- KSnF5 (P4/mmm): r2SCAN+rVV10 bulk modulus K 35 GPa
- NaCo2As2 (I4/mmm): r2SCAN bulk modulus K 54 GPa
- WBeB (P4/nmm): r2SCAN bulk modulus K 272 GPa
- Os2Si (Fm-3m): r2SCAN bulk modulus K 284 GPa
- Be11Si2B6 (C222): PBE bulk modulus K 158 GPa
- La2NiAu (Pmma): r2SCAN bulk modulus K 65 GPa
- Li2PdO2 (Immm): r2SCAN bulk modulus K 102 GPa
- NbBi2 (C2/m): r2SCAN bulk modulus K 83 GPa
- RbFe3Ni2As2 (R-3m): r2SCAN bulk modulus K 66 GPa
- Ti3SnV2S4 (P-6m2): PBE bulk modulus K 114 GPa
- Sc2RuB6 (Pmma): PBE bulk modulus K 220 GPa
- Sc6OsTe2 (P-62m): r2SCAN bulk modulus K 74 GPa